Computed values

1. FeCo(110)/cubic gallium nitride (110): r2SCAN+rVV10 (remark: this method failed a lab check: work of separation) work of separation 2.48 J/m²